Calculated properties

crystal & space group & case & method & remark & surface energy σ [J m⁻²] & experimental value \\
\hline
(001) rock-salt TlBr surface & - & film thickness 10.2 Å & optB88-vdW & - & 0.21 & - \\
Pt-Al compound Pt$_{2}$Al$_{3}$ & No. 164 & (0001)-oriented surface, film thickness 5.2 Å & GGA-PBEsol & doubtful: it includes the strain energy of another functional's geometry & 1.59 & - \\
GeSi2N4 & P21/m & (010) surface, 4.5 Å film & GGA-PBE & doubtful: it includes the strain energy of another functional's geometry & 2.50 & - \\
(001) Al$_{4}$GeO$_{8}$ surface & No. 12 & film thickness 22.8 Å & MACE-MPA-0 (machine-learned potential) & - & 1.27 & - \\
W-Mo compound W$_{5}$Mo & No. 65 & (010)-oriented surface, film thickness 8.9 Å & r2SCAN meta-GGA & - & 3.43 & - \\
aluminum oxide (Al$_{2}$O$_{3}$) & No. 160 & (11$\bar{2}$0)-oriented surface, film thickness 6.0 Å & PET-OMAD-S (machine-learned potential) & - & 1.24 & Al2O3 (phase not stated): mean surface energy 0.905 J/m² (polycrystal) \\
mercury antimonide (HgSb$_{4}$) & No. 14 & (001)-oriented surface, film thickness 14.3 Å & GGA-PBE & - & 0.38 & - \\
(100) Nb$_{4}$V$_{2}$C$_{3}$N$_{3}$ surface & No. 12 & film thickness 13.7 Å & GGA-PBE & doubtful: it includes the strain energy of another functional's geometry & 2.32 & - \\
(101) CuAl2-type Fe$_{2}$B surface & - & film thickness 4.8 Å & GGA-PBE & doubtful: it includes the strain energy of another functional's geometry & 2.64 & - \\
(001) α-MoSi$_{2}$ surface & - & film thickness 11.7 Å & DFT-LDA & doubtful: it includes the strain energy of another functional's geometry & 2.77 & - \\
(100) Pd$_{2}$GeSi surface & No. 31 & film thickness 6.9 Å & r2SCAN meta-GGA & doubtful: it includes the strain energy of another functional's geometry & 1.31 & - \\
W-Mo compound W$_{2}$Mo & No. 69 & (010)-oriented surface, film thickness 6.7 Å & GGA-PBEsol & - & 3.52 & - \\
Pd-Au compound PdAu$_{3}$ & No. 139 & (100)-oriented surface, film thickness 8.1 Å & PET-OMAD-S (machine-learned potential) & - & 1.42 & - \\
(010) Nb$_{4}$As$_{3}$P surface & No. 8 & film thickness 3.4 Å & GGA-PBEsol & - & 2.08 & - \\
magnesium zinc mercury oxide (Mg$_{3}$Zn$_{2}$HgO$_{6}$) & No. 5 & (100)-oriented surface, film thickness 14.7 Å & PET-OMAD-S+D3(BJ) (machine-learned potential) & - & 1.46 & - \\
ruthenium nickel germanide (RuNiGe$_{2}$) & No. 31 & (100)-oriented surface, film thickness 9.4 Å & GGA-PBEsol & - & 1.87 & - \\